Computed values

Task: estimate the AM05 result for germanium (Ge).
Answer: incompressibility 66 GPa
Experimentally, it has a bulk modulus of 75 GPa (diamond, single crystal, adiabatic).